Calculated properties

GaPd₃Y₂Si₄ in P-4m2, #115 was studied in r2SCAN meta-GGA, where its bulk modulus K equals 131 GPa.